Relaxed structures from a DFT study of vanadium on W's site in free-standing monolayer WSi2N4

They can include metastable forms and reference structures, such as a clean host or a free molecule. Learned potentials proposed many of the starting structures, and made any amorphous part.

A slab (N144Si72VW35, charge +2, net moment 1 μB), relaxed in r2SCAN+rVV10:
252
Lattice="17.354 0 0 -8.677 15.029 0 0 0 23" pbc="T T F"
N 1.444 0.833 8.047
N 4.337 0.835 8.037
N 7.23 0.835 8.035
N 10.123 0.835 8.035
N 13.016 0.835 8.037
N 15.909 0.833 8.047
N 0 3.333 8.046
N 2.892 3.339 8.037
N 5.784 3.34 8.035
N 8.677 3.34 8.035
N 11.569 3.34 8.035
N 14.462 3.339 8.037
N -1.446 5.842 8.036
N 1.446 5.842 8.036
N 4.338 5.844 8.035
N 7.231 5.845 8.035
N 10.123 5.845 8.034
N 13.015 5.844 8.035
N -2.893 8.349 8.035
N 0 8.349 8.034
N 2.892 8.349 8.035
N 5.785 8.35 8.035
N 8.677 8.35 8.034
N 11.568 8.35 8.035
N -4.34 10.855 8.034
N -1.447 10.854 8.034
N 1.446 10.854 8.034
N 4.339 10.855 8.034
N 7.232 10.856 8.039
N 10.121 10.856 8.039
N -5.79 13.362 8.047
N -2.894 13.36 8.035
N 0 13.359 8.034
N 2.894 13.36 8.035
N 5.789 13.362 8.047
N 8.677 13.363 8.045
Si 0 1.663 8.539
Si 2.889 1.668 8.515
Si 5.784 1.67 8.512
Si 8.677 1.669 8.512
Si 11.57 1.67 8.512
Si 14.464 1.668 8.515
Si -1.446 4.171 8.516
Si 1.445 4.171 8.516
Si 4.337 4.173 8.512
Si 7.23 4.175 8.511
Si 10.123 4.175 8.511
Si 13.016 4.173 8.512
Si -2.892 6.678 8.512
Si 0 6.678 8.512
Si 2.891 6.678 8.512
Si 5.784 6.68 8.511
Si 8.677 6.679 8.511
Si 11.569 6.679 8.511
Si -4.339 9.184 8.511
Si -1.447 9.184 8.511
Si 1.446 9.184 8.511
Si 4.338 9.185 8.511
Si 7.231 9.185 8.511
Si 10.122 9.185 8.511
Si -5.786 11.691 8.511
Si -2.893 11.69 8.511
Si 0 11.689 8.511
Si 2.892 11.69 8.511
Si 5.785 11.691 8.511
Si 8.677 11.695 8.515
Si -7.237 14.197 8.542
Si -4.341 14.195 8.515
Si -1.447 14.194 8.511
Si 1.447 14.194 8.511
Si 4.34 14.195 8.515
Si 7.236 14.197 8.541
N 0 1.652 10.277
N 2.888 1.667 10.257
N 5.782 1.668 10.256
N 8.677 1.671 10.256
N 11.571 1.668 10.256
N 14.465 1.667 10.257
N -1.444 4.172 10.259
N 1.444 4.172 10.259
N 4.338 4.175 10.255
N 7.231 4.174 10.255
N 10.122 4.174 10.255
N 13.016 4.175 10.255
N -2.894 6.679 10.256
N 0 6.681 10.255
N 2.893 6.679 10.256
N 5.784 6.679 10.255
N 8.677 6.682 10.255
N 11.569 6.679 10.255
N -4.339 9.186 10.255
N -1.446 9.184 10.254
N 1.445 9.184 10.254
N 4.339 9.186 10.255
N 7.233 9.186 10.255
N 10.12 9.186 10.255
N -5.78 11.688 10.255
N -2.892 11.688 10.254
N 0 11.69 10.255
N 2.892 11.688 10.254
N 5.78 11.689 10.255
N 8.677 11.707 10.261
N -7.245 14.194 10.284
N -4.34 14.196 10.258
N -1.446 14.194 10.254
N 1.445 14.194 10.254
N 4.339 14.196 10.258
N 7.243 14.193 10.284
V 0 0.03 11.5
W 5.783 0.001 11.5
W 11.571 0 11.5
W -1.438 2.496 11.5
W 1.437 2.496 11.5
W 4.335 2.501 11.5
W 7.232 2.506 11.5
W 10.122 2.506 11.5
W 13.018 2.501 11.5
W -0.001 5.008 11.5
W 2.894 5.009 11.5
W 5.782 5.01 11.5
W 8.676 5.007 11.5
W 11.572 5.01 11.5
W 14.46 5.009 11.5
W -1.444 7.515 11.5
W 1.444 7.516 11.5
W 4.339 7.512 11.5
W 7.232 7.517 11.5
W 10.121 7.517 11.5
W 13.014 7.512 11.5
W -5.786 10.02 11.5
W -2.894 10.021 11.5
W -0.001 10.017 11.5
W 2.894 10.02 11.5
W 5.785 10.02 11.5
W 8.676 10.026 11.5
W -7.215 12.531 11.5
W -4.336 12.523 11.5
W -1.444 12.526 11.5
W 1.444 12.526 11.5
W 4.335 12.523 11.5
W 7.215 12.532 11.5
W -5.796 15.024 11.5
W -0.001 15.026 11.5
W 5.796 15.024 11.5
N 0 1.652 12.723
N 2.888 1.667 12.743
N 5.782 1.668 12.744
N 8.677 1.671 12.744
N 11.571 1.668 12.744
N 14.465 1.667 12.743
N -1.444 4.172 12.741
N 1.444 4.172 12.741
N 4.338 4.175 12.745
N 7.231 4.174 12.745
N 10.122 4.174 12.745
N 13.016 4.175 12.745
N -2.894 6.679 12.745
N 0 6.681 12.745
N 2.893 6.679 12.745
N 5.784 6.679 12.745
N 8.677 6.682 12.745
N 11.569 6.679 12.745
N -4.339 9.186 12.745
N -1.446 9.184 12.746
N 1.445 9.184 12.746
N 4.339 9.186 12.745
N 7.233 9.186 12.745
N 10.12 9.186 12.745
N -5.78 11.688 12.745
N -2.893 11.688 12.746
N 0 11.69 12.745
N 2.892 11.687 12.746
N 5.78 11.689 12.745
N 8.677 11.707 12.739
N -7.245 14.194 12.716
N -4.34 14.196 12.742
N -1.446 14.194 12.746
N 1.445 14.194 12.746
N 4.339 14.196 12.742
N 7.243 14.193 12.716
Si 0 1.663 14.461
Si 2.889 1.668 14.485
Si 5.783 1.67 14.488
Si 8.677 1.67 14.488
Si 11.57 1.67 14.488
Si 14.465 1.668 14.485
Si -1.445 4.171 14.485
Si 1.445 4.171 14.484
Si 4.337 4.174 14.488
Si 7.23 4.175 14.489
Si 10.123 4.175 14.489
Si 13.016 4.174 14.488
Si -2.892 6.678 14.488
Si 0 6.678 14.488
Si 2.891 6.678 14.488
Si 5.784 6.68 14.489
Si 8.677 6.679 14.489
Si 11.569 6.679 14.489
Si -4.339 9.184 14.489
Si -1.447 9.184 14.489
Si 1.446 9.184 14.489
Si 4.338 9.185 14.489
Si 7.231 9.185 14.489
Si 10.122 9.185 14.489
Si -5.786 11.691 14.489
Si -2.893 11.69 14.489
Si 0 11.689 14.489
Si 2.892 11.69 14.489
Si 5.785 11.691 14.489
Si 8.677 11.695 14.485
Si -7.237 14.197 14.458
Si -4.341 14.195 14.485
Si -1.447 14.194 14.489
Si 1.447 14.194 14.489
Si 4.34 14.195 14.485
Si 7.236 14.197 14.459
N 1.444 0.833 14.953
N 4.338 0.835 14.963
N 7.23 0.835 14.965
N 10.123 0.835 14.965
N 13.016 0.835 14.963
N 15.909 0.833 14.953
N 0 3.333 14.954
N 2.892 3.339 14.963
N 5.784 3.34 14.965
N 8.677 3.34 14.965
N 11.569 3.34 14.965
N 14.462 3.339 14.963
N -1.446 5.842 14.964
N 1.446 5.842 14.964
N 4.338 5.844 14.965
N 7.231 5.845 14.966
N 10.123 5.845 14.966
N 13.015 5.844 14.965
N -2.893 8.349 14.965
N 0 8.349 14.966
N 2.892 8.349 14.965
N 5.785 8.35 14.965
N 8.677 8.35 14.966
N 11.568 8.35 14.965
N -4.34 10.855 14.966
N -1.447 10.854 14.966
N 1.446 10.854 14.966
N 4.339 10.855 14.966
N 7.232 10.856 14.961
N 10.121 10.856 14.961
N -5.79 13.362 14.953
N -2.894 13.36 14.964
N 0 13.359 14.966
N 2.894 13.36 14.965
N 5.79 13.362 14.953
N 8.677 13.363 14.955

A slab (N144Si72VW35, charge +1), relaxed in r2SCAN+rVV10:
252
Lattice="17.354 0 0 -8.677 15.029 0 0 0 23" pbc="T T F"
N 1.444 0.834 8.04
N 4.337 0.835 8.034
N 7.23 0.835 8.032
N 10.124 0.835 8.032
N 13.017 0.835 8.034
N 15.91 0.834 8.041
N 0 3.333 8.043
N 2.892 3.338 8.034
N 5.784 3.34 8.032
N 8.677 3.34 8.031
N 11.57 3.34 8.032
N 14.462 3.338 8.034
N -1.446 5.842 8.032
N 1.446 5.842 8.032
N 4.338 5.844 8.032
N 7.231 5.845 8.031
N 10.123 5.845 8.031
N 13.015 5.844 8.032
N -2.893 8.349 8.031
N 0 8.349 8.03
N 2.893 8.349 8.031
N 5.785 8.35 8.032
N 8.677 8.35 8.032
N 11.569 8.35 8.032
N -4.341 10.856 8.032
N -1.447 10.855 8.03
N 1.447 10.855 8.031
N 4.34 10.856 8.032
N 7.232 10.856 8.034
N 10.122 10.856 8.034
N -5.791 13.363 8.043
N -2.895 13.36 8.032
N 0 13.36 8.031
N 2.895 13.36 8.032
N 5.791 13.363 8.043
N 8.677 13.361 8.04
Si 0 1.661 8.547
Si 2.887 1.667 8.519
Si 5.782 1.669 8.516
Si 8.677 1.67 8.515
Si 11.571 1.669 8.516
Si 14.466 1.667 8.519
Si -1.445 4.171 8.519
Si 1.444 4.171 8.519
Si 4.337 4.173 8.516
Si 7.23 4.174 8.515
Si 10.123 4.174 8.515
Si 13.017 4.173 8.516
Si -2.892 6.678 8.515
Si 0 6.678 8.515
Si 2.891 6.678 8.515
Si 5.784 6.68 8.515
Si 8.677 6.68 8.515
Si 11.569 6.68 8.516
Si -4.339 9.186 8.515
Si -1.447 9.184 8.515
Si 1.446 9.184 8.515
Si 4.339 9.186 8.515
Si 7.231 9.187 8.516
Si 10.122 9.186 8.516
Si -5.788 11.693 8.519
Si -2.894 11.69 8.515
Si 0 11.689 8.515
Si 2.894 11.69 8.515
Si 5.787 11.693 8.519
Si 8.677 11.695 8.519
Si -7.238 14.198 8.547
Si -4.343 14.195 8.519
Si -1.448 14.194 8.515
Si 1.447 14.194 8.515
Si 4.343 14.195 8.519
Si 7.238 14.198 8.547
N 0 1.649 10.28
N 2.886 1.667 10.258
N 5.783 1.669 10.255
N 8.677 1.669 10.254
N 11.57 1.669 10.255
N 14.467 1.667 10.258
N -1.445 4.174 10.258
N 1.444 4.174 10.258
N 4.337 4.174 10.255
N 7.23 4.174 10.254
N 10.124 4.174 10.254
N 13.017 4.174 10.255
N -2.892 6.68 10.254
N 0 6.681 10.254
N 2.891 6.68 10.254
N 5.784 6.68 10.254
N 8.677 6.68 10.254
N 11.57 6.68 10.254
N -4.338 9.185 10.254
N -1.446 9.185 10.253
N 1.446 9.185 10.253
N 4.338 9.185 10.254
N 7.23 9.186 10.255
N 10.123 9.186 10.255
N -5.785 11.691 10.258
N -2.891 11.688 10.254
N 0 11.689 10.253
N 2.891 11.688 10.254
N 5.784 11.691 10.258
N 8.677 11.696 10.258
N -7.25 14.205 10.28
N -4.34 14.193 10.258
N -1.447 14.193 10.254
N 1.446 14.193 10.254
N 4.34 14.193 10.258
N 7.25 14.205 10.281
V 0 0 11.5
W 5.784 -0.001 11.5
W 8.677 -0.001 11.5
W 11.57 -0.001 11.5
W -1.435 2.497 11.5
W 1.434 2.497 11.5
W 4.333 2.502 11.5
W 7.23 2.504 11.5
W 10.124 2.504 11.5
W 13.021 2.502 11.5
W -2.892 5.009 11.5
W 0 5.011 11.5
W 2.891 5.009 11.5
W 5.783 5.01 11.5
W 8.677 5.01 11.5
W 11.57 5.009 11.5
W -4.338 7.515 11.5
W -1.446 7.515 11.5
W 1.445 7.516 11.5
W 4.337 7.515 11.5
W 7.23 7.516 11.5
W 10.123 7.516 11.5
W -5.785 10.02 11.5
W -2.891 10.02 11.5
W 0 10.019 11.5
W 2.891 10.02 11.5
W 5.784 10.02 11.5
W 8.677 10.026 11.5
W -7.232 12.539 11.5
W -4.338 12.524 11.5
W -1.446 12.523 11.5
W 1.446 12.523 11.5
W 4.337 12.524 11.5
W 7.232 12.539 11.5
W -5.798 15.023 11.5
W 5.797 15.023 11.5
N 0 1.648 12.72
N 2.886 1.667 12.742
N 5.783 1.669 12.745
N 8.677 1.669 12.746
N 11.57 1.669 12.745
N 14.467 1.667 12.743
N -1.445 4.174 12.742
N 1.444 4.174 12.742
N 4.337 4.174 12.745
N 7.23 4.174 12.746
N 10.124 4.174 12.746
N 13.017 4.174 12.745
N -2.892 6.68 12.746
N 0 6.681 12.746
N 2.891 6.68 12.746
N 5.784 6.68 12.746
N 8.677 6.68 12.746
N 11.57 6.68 12.746
N -4.338 9.185 12.746
N -1.446 9.185 12.747
N 1.446 9.185 12.747
N 4.338 9.185 12.746
N 7.23 9.186 12.745
N 10.123 9.186 12.745
N -5.785 11.691 12.742
N -2.891 11.688 12.746
N 0 11.689 12.747
N 2.891 11.688 12.746
N 5.784 11.691 12.742
N 8.677 11.696 12.742
N -7.25 14.205 12.72
N -4.34 14.193 12.742
N -1.447 14.193 12.746
N 1.446 14.193 12.746
N 4.34 14.193 12.742
N 7.25 14.205 12.719
Si 0 1.661 14.453
Si 2.887 1.667 14.481
Si 5.782 1.669 14.484
Si 8.677 1.67 14.485
Si 11.571 1.669 14.484
Si 14.466 1.667 14.481
Si -1.445 4.171 14.481
Si 1.444 4.171 14.481
Si 4.337 4.173 14.484
Si 7.23 4.174 14.485
Si 10.124 4.174 14.485
Si 13.017 4.173 14.484
Si -2.892 6.678 14.485
Si 0 6.678 14.485
Si 2.891 6.678 14.485
Si 5.784 6.68 14.485
Si 8.677 6.68 14.485
Si 11.569 6.68 14.485
Si -4.339 9.186 14.485
Si -1.447 9.184 14.485
Si 1.446 9.184 14.485
Si 4.339 9.186 14.485
Si 7.231 9.187 14.484
Si 10.122 9.187 14.484
Si -5.788 11.693 14.481
Si -2.894 11.69 14.485
Si 0 11.689 14.485
Si 2.894 11.69 14.485
Si 5.787 11.693 14.481
Si 8.677 11.695 14.481
Si -7.238 14.198 14.453
Si -4.343 14.195 14.481
Si -1.448 14.194 14.485
Si 1.447 14.194 14.485
Si 4.343 14.195 14.481
Si 7.238 14.198 14.453
N 1.444 0.834 14.96
N 4.337 0.835 14.966
N 7.23 0.835 14.968
N 10.124 0.835 14.968
N 13.017 0.835 14.966
N 15.91 0.834 14.96
N 0 3.333 14.957
N 2.892 3.338 14.966
N 5.784 3.339 14.968
N 8.677 3.34 14.969
N 11.57 3.339 14.968
N 14.462 3.338 14.966
N -1.446 5.842 14.968
N 1.446 5.842 14.968
N 4.338 5.844 14.968
N 7.231 5.845 14.969
N 10.123 5.845 14.969
N 13.015 5.844 14.968
N -2.893 8.349 14.969
N 0 8.349 14.97
N 2.893 8.349 14.969
N 5.785 8.35 14.968
N 11.569 8.35 14.968
N 8.677 8.35 14.968
N -4.341 10.856 14.967
N -1.447 10.855 14.969
N 1.447 10.855 14.969
N 4.34 10.856 14.968
N 7.232 10.856 14.966
N 10.122 10.856 14.966
N -5.791 13.363 14.957
N -2.895 13.36 14.968
N 0 13.36 14.969
N 2.894 13.36 14.968
N 5.791 13.363 14.957
N 8.677 13.362 14.959

A slab (N144Si72VW35, charge +1, net moment 2 μB), relaxed in r2SCAN+rVV10:
252
Lattice="17.354 0 0 -8.677 15.029 0 0 0 23" pbc="T T F"
N 1.442 0.833 8.039
N 4.335 0.835 8.032
N 7.229 0.835 8.03
N 10.123 0.835 8.03
N 13.016 0.835 8.03
N 15.91 0.834 8.04
N -0.001 3.333 8.04
N 2.891 3.337 8.032
N 5.784 3.339 8.029
N 8.676 3.34 8.03
N 11.569 3.339 8.03
N 14.461 3.339 8.031
N -1.446 5.843 8.03
N 1.445 5.843 8.029
N 4.338 5.843 8.03
N 7.23 5.844 8.03
N 10.123 5.844 8.031
N 13.015 5.844 8.03
N -2.893 8.349 8.029
N 0 8.349 8.029
N 2.892 8.349 8.03
N 5.784 8.349 8.03
N 8.677 8.349 8.03
N 11.569 8.349 8.03
N -4.34 10.855 8.029
N -1.447 10.854 8.029
N 1.446 10.854 8.029
N 4.34 10.855 8.03
N 7.231 10.855 8.03
N 10.122 10.855 8.03
N -5.791 13.362 8.04
N -2.894 13.359 8.029
N 0 13.359 8.029
N 2.894 13.36 8.031
N 5.79 13.362 8.038
N 8.678 13.361 8.039
Si -0.001 1.663 8.542
Si 2.886 1.666 8.516
Si 5.783 1.669 8.513
Si 8.677 1.67 8.514
Si 11.571 1.669 8.514
Si 14.464 1.667 8.516
Si -1.446 4.172 8.517
Si 1.444 4.173 8.513
Si 4.337 4.173 8.514
Si 7.23 4.174 8.514
Si 10.123 4.174 8.514
Si 13.016 4.174 8.514
Si -2.893 6.678 8.513
Si -0.001 6.679 8.513
Si 2.892 6.679 8.514
Si 5.784 6.679 8.514
Si 8.676 6.68 8.514
Si 11.569 6.679 8.514
Si -4.34 9.185 8.513
Si -1.446 9.184 8.514
Si 1.446 9.184 8.513
Si 4.339 9.185 8.514
Si 7.231 9.186 8.514
Si 10.122 9.185 8.514
Si -5.787 11.69 8.516
Si -2.894 11.689 8.513
Si 0 11.689 8.513
Si 2.893 11.69 8.514
Si 5.787 11.692 8.517
Si 8.676 11.693 8.516
Si -7.237 14.197 8.542
Si -4.341 14.193 8.513
Si -1.447 14.194 8.514
Si 1.447 14.194 8.514
Si 4.342 14.195 8.517
Si 7.236 14.197 8.54
N 0.006 1.662 10.281
N 2.876 1.661 10.258
N 5.782 1.671 10.252
N 8.677 1.67 10.252
N 11.57 1.669 10.253
N 14.466 1.667 10.254
N -1.447 4.173 10.255
N 1.444 4.179 10.252
N 4.338 4.172 10.252
N 7.228 4.173 10.253
N 10.123 4.175 10.253
N 13.018 4.174 10.253
N -2.893 6.68 10.252
N 0.001 6.681 10.252
N 2.891 6.678 10.253
N 5.784 6.68 10.252
N 8.677 6.679 10.253
N 11.568 6.679 10.253
N -4.338 9.184 10.252
N -1.448 9.183 10.253
N 1.446 9.185 10.252
N 4.339 9.184 10.253
N 7.23 9.185 10.252
N 10.123 9.187 10.253
N -5.787 11.689 10.254
N -2.891 11.689 10.252
N 0 11.689 10.252
N 2.891 11.688 10.252
N 5.785 11.691 10.255
N 8.677 11.694 10.254
N -7.236 14.204 10.281
N -4.336 14.19 10.252
N -1.448 14.193 10.252
N 1.446 14.195 10.253
N 4.34 14.194 10.255
N 7.244 14.202 10.274
W 5.784 0 11.5
W 8.678 0.002 11.5
W 11.568 0.001 11.5
W -1.437 2.498 11.5
W 1.431 2.515 11.5
W 4.332 2.502 11.5
W 7.227 2.505 11.5
W 10.124 2.502 11.5
W 13.021 2.504 11.5
W -2.893 5.008 11.5
W -0.001 5.013 11.5
W 2.892 5.009 11.5
W 5.783 5.007 11.5
W 8.678 5.011 11.5
W 11.567 5.01 11.5
W -4.337 7.516 11.5
W -1.449 7.515 11.5
W 1.446 7.512 11.5
W 4.34 7.515 11.5
W 7.229 7.516 11.5
W 10.123 7.513 11.5
W -2.893 10.017 11.5
W 0.002 10.021 11.5
W 2.89 10.02 11.5
W 5.786 10.018 11.5
W 8.678 10.024 11.5
W 11.567 10.02 11.5
W -7.232 12.535 11.5
W -4.336 12.522 11.5
W -1.449 12.525 11.5
W 1.446 12.522 11.5
W 4.339 12.525 11.5
W 7.233 12.536 11.5
W -5.784 15.011 11.5
W 5.796 15.025 11.5
V 8.651 15.014 11.5
N 0.006 1.662 12.719
N 2.877 1.66 12.742
N 5.781 1.671 12.748
N 8.677 1.67 12.748
N 11.57 1.669 12.748
N 14.466 1.667 12.746
N -1.448 4.173 12.745
N 1.444 4.179 12.748
N 4.338 4.172 12.748
N 7.228 4.173 12.747
N 10.123 4.175 12.747
N 13.018 4.174 12.747
N -2.893 6.68 12.748
N 0.001 6.681 12.748
N 2.891 6.678 12.748
N 5.784 6.68 12.748
N 8.677 6.679 12.747
N 11.568 6.679 12.747
N -4.338 9.184 12.748
N -1.448 9.184 12.747
N 1.445 9.185 12.748
N 4.339 9.184 12.747
N 7.23 9.185 12.747
N 10.123 9.187 12.747
N -5.787 11.689 12.745
N -2.891 11.689 12.748
N 0 11.689 12.748
N 2.891 11.688 12.748
N 5.785 11.692 12.744
N 8.677 11.695 12.746
N -7.236 14.204 12.719
N -4.336 14.19 12.748
N -1.448 14.193 12.747
N 1.446 14.195 12.747
N 4.341 14.194 12.745
N 7.244 14.202 12.726
Si -0.001 1.664 14.458
Si 2.886 1.666 14.483
Si 5.783 1.669 14.487
Si 8.677 1.67 14.486
Si 11.571 1.669 14.486
Si 14.464 1.667 14.484
Si -1.447 4.172 14.484
Si 1.444 4.173 14.487
Si 4.337 4.173 14.487
Si 7.23 4.174 14.486
Si 10.123 4.174 14.486
Si 13.016 4.174 14.486
Si -2.893 6.679 14.487
Si -0.001 6.679 14.487
Si 2.892 6.679 14.486
Si 5.784 6.679 14.486
Si 8.676 6.68 14.486
Si 11.569 6.68 14.486
Si -4.34 9.185 14.486
Si -1.447 9.184 14.486
Si 1.446 9.184 14.487
Si 4.339 9.186 14.486
Si 7.231 9.186 14.486
Si 10.122 9.185 14.486
Si -5.787 11.691 14.483
Si -2.894 11.689 14.487
Si 0 11.689 14.486
Si 2.893 11.69 14.486
Si 5.787 11.692 14.483
Si 8.676 11.693 14.483
Si -7.237 14.197 14.457
Si -4.341 14.193 14.487
Si -1.447 14.194 14.486
Si 1.447 14.194 14.486
Si 4.342 14.195 14.483
Si 7.236 14.197 14.46
N 1.442 0.833 14.961
N 4.335 0.835 14.968
N 7.229 0.835 14.97
N 10.123 0.835 14.97
N 13.016 0.835 14.97
N 15.91 0.835 14.961
N -0.001 3.334 14.961
N 2.891 3.337 14.968
N 5.784 3.339 14.971
N 8.676 3.34 14.97
N 11.569 3.339 14.97
N 14.461 3.338 14.97
N -1.446 5.843 14.97
N 1.445 5.843 14.971
N 4.338 5.843 14.97
N 7.23 5.844 14.97
N 10.123 5.844 14.969
N 13.015 5.844 14.971
N -2.893 8.349 14.971
N 0 8.349 14.971
N 2.892 8.349 14.97
N 5.784 8.349 14.97
N 8.677 8.349 14.97
N 11.569 8.349 14.97
N -4.34 10.855 14.97
N -1.447 10.854 14.971
N 1.446 10.855 14.971
N 4.34 10.856 14.969
N 7.231 10.855 14.969
N 10.122 10.855 14.969
N -5.791 13.362 14.96
N -2.894 13.359 14.971
N 0 13.359 14.97
N 2.894 13.36 14.969
N 5.79 13.362 14.962
N 8.678 13.362 14.96

A slab (N144Si72VW35, net moment 1 μB), relaxed in r2SCAN+rVV10:
252
Lattice="17.354 0 0 -8.677 15.029 0 0 0 23" pbc="T T F"
N 1.443 0.834 8.035
N 4.337 0.835 8.025
N 7.23 0.835 8.024
N 10.123 0.835 8.025
N 13.016 0.835 8.027
N 15.91 0.833 8.035
N 0 3.333 8.037
N 2.892 3.339 8.027
N 5.784 3.34 8.024
N 8.677 3.34 8.025
N 11.569 3.339 8.025
N 14.462 3.338 8.027
N -1.446 5.842 8.026
N 1.445 5.842 8.026
N 4.338 5.844 8.025
N 7.231 5.844 8.024
N 10.123 5.844 8.024
N 13.015 5.844 8.025
N -2.893 8.349 8.024
N 0 8.349 8.024
N 2.892 8.349 8.024
N 5.785 8.35 8.024
N 8.677 8.35 8.024
N 11.569 8.349 8.024
N -4.34 10.855 8.024
N -1.447 10.854 8.023
N 1.446 10.854 8.024
N 4.34 10.855 8.025
N 7.232 10.855 8.027
N 10.122 10.855 8.025
N -5.79 13.362 8.035
N -2.894 13.36 8.024
N 0 13.359 8.024
N 2.894 13.36 8.025
N 5.79 13.362 8.036
N 8.677 13.361 8.033
Si -0.001 1.662 8.548
Si 2.887 1.667 8.52
Si 5.782 1.669 8.516
Si 8.677 1.67 8.516
Si 11.571 1.669 8.517
Si 14.466 1.667 8.521
Si -1.445 4.171 8.521
Si 1.445 4.171 8.521
Si 4.337 4.173 8.517
Si 7.23 4.174 8.516
Si 10.123 4.174 8.517
Si 13.017 4.173 8.517
Si -2.892 6.678 8.517
Si 0 6.678 8.516
Si 2.891 6.678 8.516
Si 5.784 6.68 8.516
Si 8.677 6.68 8.516
Si 11.569 6.68 8.516
Si -4.339 9.185 8.516
Si -1.447 9.184 8.516
Si 1.446 9.184 8.516
Si 4.339 9.185 8.516
Si 7.231 9.186 8.516
Si 10.122 9.186 8.516
Si -5.787 11.692 8.518
Si -2.894 11.69 8.515
Si 0 11.689 8.516
Si 2.893 11.69 8.516
Si 5.787 11.692 8.52
Si 8.677 11.694 8.519
Si -7.238 14.197 8.547
Si -4.343 14.195 8.518
Si -1.448 14.194 8.516
Si 1.447 14.194 8.516
Si 4.342 14.195 8.52
Si 7.237 14.198 8.547
N -2.891 11.688 10.25
N 0 1.653 10.278
N 2.886 1.666 10.254
N 5.784 1.669 10.251
N 8.677 1.67 10.251
N 11.57 1.669 10.252
N 14.467 1.667 10.255
N -1.445 4.174 10.256
N 1.444 4.175 10.255
N 4.337 4.174 10.252
N 7.23 4.174 10.251
N 10.123 4.174 10.251
N 13.016 4.174 10.252
N -2.892 6.68 10.251
N 0 6.681 10.251
N 2.891 6.68 10.251
N 5.784 6.679 10.251
N 8.677 6.68 10.251
N 11.569 6.679 10.251
N -4.338 9.185 10.25
N -1.446 9.184 10.25
N 1.445 9.185 10.251
N 4.338 9.185 10.251
N 7.23 9.186 10.251
N 10.123 9.186 10.251
N -5.784 11.69 10.253
N 0 11.689 10.25
N 2.89 11.688 10.251
N 5.783 11.69 10.254
N 8.677 11.696 10.253
N -7.247 14.203 10.277
N -4.339 14.193 10.253
N -1.446 14.193 10.25
N 1.446 14.194 10.251
N 4.338 14.193 10.255
N 7.247 14.204 10.277
V -0.001 0 11.5
W 5.784 0 11.499
W 8.677 -0.001 11.5
W 11.57 0 11.5
W -1.435 2.498 11.501
W 1.434 2.498 11.501
W 4.333 2.501 11.5
W 7.23 2.504 11.5
W 10.124 2.504 11.5
W 13.021 2.502 11.501
W -2.893 5.009 11.501
W 0 5.011 11.501
W 2.892 5.009 11.5
W 5.783 5.009 11.5
W 8.677 5.009 11.5
W 11.57 5.009 11.5
W -4.338 7.515 11.5
W -1.446 7.515 11.5
W 1.445 7.515 11.5
W 4.337 7.515 11.5
W 7.23 7.516 11.5
W 10.123 7.515 11.5
W -5.785 10.02 11.499
W -2.892 10.019 11.5
W 0 10.019 11.5
W 2.891 10.02 11.5
W 5.785 10.02 11.5
W 8.677 10.026 11.499
W -7.231 12.537 11.498
W -4.337 12.523 11.499
W -1.446 12.523 11.5
W 1.445 12.523 11.5
W 4.337 12.523 11.5
W 7.231 12.538 11.499
W -5.796 15.022 11.499
W 5.796 15.022 11.5
N 0 1.651 12.723
N 2.886 1.665 12.745
N 5.783 1.669 12.748
N 8.677 1.669 12.749
N 11.57 1.669 12.749
N 14.467 1.666 12.747
N -1.445 4.175 12.746
N 1.444 4.175 12.746
N 4.337 4.174 12.749
N 7.23 4.174 12.749
N 10.123 4.174 12.75
N 13.016 4.174 12.749
N -2.892 6.68 12.749
N 2.891 6.68 12.75
N 5.784 6.68 12.749
N 8.677 6.68 12.749
N 11.569 6.68 12.749
N -4.338 9.185 12.749
N -1.446 9.185 12.75
N 1.445 9.185 12.75
N 4.338 9.185 12.749
N 7.231 9.186 12.748
N 10.123 9.186 12.748
N -5.784 11.691 12.744
N -2.891 11.688 12.749
N -0.001 11.689 12.75
N 2.89 11.689 12.75
N 5.784 11.691 12.745
N 8.677 11.697 12.744
N -7.246 14.203 12.721
N -4.34 14.193 12.745
N -1.447 14.193 12.749
N 1.446 14.193 12.749
N 4.339 14.193 12.746
N 7.247 14.203 12.722
N 0 6.681 12.75
Si -7.238 14.198 14.45
Si -0.001 1.662 14.453
Si 2.887 1.667 14.479
Si 5.782 1.669 14.483
Si 8.677 1.67 14.484
Si 11.571 1.669 14.484
Si 14.465 1.667 14.481
Si -1.445 4.171 14.481
Si 1.444 4.171 14.481
Si 4.337 4.173 14.483
Si 7.23 4.174 14.484
Si 10.123 4.174 14.484
Si 13.016 4.173 14.484
Si -2.892 6.679 14.484
Si 0 6.678 14.485
Si 2.892 6.678 14.484
Si 5.784 6.68 14.484
Si 8.677 6.68 14.484
Si 11.569 6.68 14.484
Si -4.34 9.186 14.483
Si -1.447 9.184 14.485
Si 1.446 9.184 14.485
Si 4.339 9.186 14.484
Si 7.231 9.187 14.483
Si 10.122 9.186 14.482
Si -5.787 11.692 14.478
Si -2.894 11.69 14.483
Si 0 11.689 14.485
Si 2.893 11.69 14.484
Si 5.787 11.693 14.48
Si 8.677 11.696 14.478
Si -4.343 14.194 14.479
Si -1.448 14.194 14.484
Si 1.447 14.194 14.484
Si 4.342 14.195 14.481
Si 7.237 14.199 14.452
N 1.444 0.834 14.965
N 4.337 0.835 14.973
N 7.23 0.835 14.975
N 10.123 0.835 14.976
N 13.017 0.835 14.974
N 15.909 0.834 14.966
N 0 3.333 14.965
N 2.892 3.338 14.973
N 5.784 3.339 14.976
N 8.677 3.34 14.976
N 11.569 3.339 14.976
N 14.462 3.338 14.975
N -1.447 5.842 14.976
N 1.446 5.842 14.975
N 4.338 5.844 14.976
N 7.231 5.845 14.976
N 10.123 5.845 14.976
N 13.015 5.844 14.976
N -2.893 8.35 14.976
N 0 8.349 14.977
N 2.892 8.349 14.976
N 5.785 8.35 14.975
N 8.677 8.35 14.975
N 11.568 8.35 14.975
N -4.341 10.856 14.974
N -1.447 10.855 14.976
N 1.446 10.855 14.977
N 4.34 10.856 14.975
N 7.232 10.856 14.972
N 10.122 10.856 14.971
N -5.791 13.362 14.962
N -2.895 13.36 14.974
N -0.001 13.36 14.976
N 2.894 13.36 14.975
N 5.79 13.363 14.964
N 8.677 13.363 14.964
